First-principles data

Crystal	Symmetry	System	Method	Relaxed interlayer spacing d_1,2 (layers numbered from the top) [Å]	Relaxed interlayer spacing d_2,3 (layers numbered from the top) [Å]	Relaxed interlayer spacing d_3,4 (layers numbered from the top) [Å]
Cu	Fm3̄m	freestanding 1.14-nm-thick (110)-oriented thin film, slab of 9 atomic layers, ordered F adlayer (5.5 atoms/nm²) on the top surface	DFT-r2SCAN	1.265	1.228	1.295
As1 Nb1	I4₁md	freestanding 2.95-nm-thick (001)-oriented thin film, 20-atomic-layer slab, asymmetric termination, ordered N adsorption on the Nb-terminated top side at a coverage of 8.3 × 10¹⁴ atoms/cm²	DFT-r2SCAN	1.213	1.922	0.977